[PET-OMAD-S (machine-learned potential)] hexagonal InN, biaxially strained by +3% in the (0001) plane: energy relative to the unstrained cell = 20.06 meV/atom, mean in-plane stress, positive in tension = 6.626 GPa